Crystal, Space group, Method, E_f [eV/atom]
cubic BaSnO3, -, HSE06, -2.25
LaZnSn, P63mc, r2SCAN, -0.72
LiAlSiS4, "P222, no. 16", r2SCAN, -1.14
LiZnP, "P63mc, no. 186", r2SCAN, -0.61
LaSiBi, "Cmcm, no. 63", r²SCAN+rVV10, -0.73
PbICl, "Cmcm, no. 63", rev-vdW-DF2, -0.91
ZnC2N3, "C2/m, no. 12", r²SCAN+rVV10, 0.29
Zn2AlAsSe2, "P3m1, no. 156", r²SCAN+rVV10, -0.75